DFT results

- FeCo5Ga4 [#123]: PBEsol enthalpy of formation -0.27 eV per atom
- YBi3O4Se2 [#38]: SevenNet-l3i5 (machine-learned potential) enthalpy of formation -1.50 eV per atom
- Sn2BiSbSe4S [#8]: PBEsol enthalpy of formation -0.33 eV per atom
- Cr12AlGaGe2 [#202]: PBEsol enthalpy of formation -0.13 eV per atom
- TaMoS2Se2 [P2/m], sheet, 1 layer: r2SCAN+SOC (remark: doubtful: it includes the strain energy of another functional's geometry) enthalpy of formation -0.94 eV per atom
- CsRbNa4AsP [#5]: SevenNet-0 (machine-learned potential) (remark: doubtful: it relaxed to a cell whose proportions differ from the given one's by over 8%) enthalpy of formation -0.32 eV per atom
- LaBiTe [#62]: MS1 (remark: doubtful: it includes the strain energy of another functional's geometry) enthalpy of formation -1.24 eV per atom
- AgGaTeSe [I212121]: LDA enthalpy of formation -0.27 eV per atom
- ordered Al0.75In0.25O [#38]: PBEsol enthalpy of formation -2.17 eV per atom
- BiBr3 [#148]: SCAN+rVV10 enthalpy of formation -0.93 eV per atom [measured: BiBr3 (P21/c): formation enthalpy = -276 kJ/mol (298 K)]
- BaMgS2 [#62]: HSE06 enthalpy of formation -1.94 eV per atom
- Al4PN3 [Pm-3m]: PET-OMAD-S (machine-learned potential) enthalpy of formation -0.58 eV per atom